r2SCAN+rVV10 run on MoS2, atomically thin sheet, bilayer, 180° twist, S on top of S finished: electron affinity = 4.23 eV
PBE0@PBE run on BiSbSe2Te, sheet finished: electron affinity = 4.17 eV
PBEsol run on SnO2, atomically thin sheet, 180°-twisted bilayer, O-on-Sn stacking (remark: doubtful) finished: electron affinity = 6.06 eV
PBE+D3 run on GaS, atomically thin sheet, two monolayers in the same orientation, sulfur above sulfur finished: electron affinity = 3.59 eV
HSEsol run on Zn2AsBr, atomically thin sheet, bilayer, 180° twist, Br on top of Br finished: electron affinity = 4.18 eV
r2SCAN+rVV10 run on ScSbTe3, sheet, two layers, turned 180°, Te over a deeper Te (remark: doubtful) finished: electron affinity = 3.49 eV
PBE+D4 run on InSe, atomically thin sheet, bilayer, 180° twist, Se on top of Se finished: electron affinity = 4.53 eV
PBE+D3(BJ) run on GaInTe2, atomically thin sheet, bilayer, one layer rotated by 180°, Te at the hollow site (remark: doubtful) finished: electron affinity = 4.03 eV
PBE+D3(BJ) run on AlInCdS4, atomically thin sheet, bilayer, 180° twist, S above subsurface S (remark: doubtful) finished: electron affinity = 4.18 eV
HSE06@PBE run on WTe2, sheet, two layers, turned 180°, Te over a hollow (remark: doubtful: the step to a band edge, which was taken from another method's bands, may not hold here) finished: electron affinity = 3.23 eV
LDA run on WSe2, atomically thin sheet finished: electron affinity = 3.76 eV
r2SCAN+rVV10 run on WS2, sheet, two layers, parallel, S over W (remark: doubtful) finished: electron affinity = 3.98 eV
PBE+D3(BJ) run on WSeTe, atomically thin sheet (remark: doubtful) finished: electron affinity = 3.81 eV
PBE run on Bi2SeTe2, sheet, two layers, turned 180°, Te over Se (remark: doubtful) finished: electron affinity = 5.23 eV
LDA+SOC run on BSb, atomically thin sheet finished: electron affinity = 4.41 eV
PBE+D3 run on InGaS2, sheet (remark: doubtful) finished: electron affinity = 4.52 eV
r2SCAN+rVV10 run on PtSSe, atomically thin sheet, 180°-twisted bilayer, Se-on-S stacking (remark: doubtful) finished: electron affinity = 5.52 eV
rev-vdW-DF2 run on MoTe2, atomically thin sheet, bilayer, one layer rotated by 180°, Te at the hollow site finished: electron affinity = 4.04 eV
r2SCAN+rVV10 run on GeBiSbTe4, atomically thin sheet (remark: doubtful) finished: electron affinity = 4.75 eV
HSE06@PBE run on PbCl2, atomically thin sheet, bilayer, 180° twist, Cl on top of Cl finished: electron affinity = 4.05 eV
PBE+D3(BJ) run on NiBr2, atomically thin sheet, bilayer, 0° twist, Br over deeper-lying Br finished: electron affinity = 5.24 eV
LDA run on BiSnSbS4, atomically thin sheet (remark: doubtful) finished: electron affinity = 5.45 eV
LDA run on GaSe, atomically thin sheet, 180°-twisted bilayer, Se-on-Ga stacking finished: electron affinity = 4.37 eV
rev-vdW-DF2 run on MoSSe, atomically thin sheet, two monolayers in the same orientation, sulfur above molybdenum (remark: doubtful) finished: electron affinity = 3.89 eV
HSE06 run on SnS2, atomically thin sheet, two monolayers in the same orientation, sulfur above sulfur finished: electron affinity = 5.03 eV
PBE+D3(BJ) run on BiSbTe3, atomically thin sheet, bilayer, 0° twist, Te over deeper-lying Te (remark: doubtful) finished: electron affinity = 4.32 eV
r2SCAN run on WSSe, sheet, two layers, parallel, Se over S (remark: doubtful) finished: electron affinity = 4.67 eV
PBE+D3 run on BiSbSTe2, atomically thin sheet, 180°-twisted bilayer, Te-on-Sb stacking (remark: doubtful) finished: electron affinity = 4.36 eV
PBE+D3(BJ) run on BiSbSeTe2, atomically thin sheet (remark: doubtful) finished: electron affinity = 4.68 eV
vdW-DF-cx run on Bi2Se2Te, sheet, two layers, parallel, Se over Se finished: electron affinity = 4.82 eV
r2SCAN run on InTe, atomically thin sheet, two monolayers in the same orientation, tellurium above tellurium finished: electron affinity = 3.88 eV
LDA run on CdCl2, atomically thin sheet, bilayer, 0° twist, Cl over deeper-lying Cl finished: electron affinity = 4.69 eV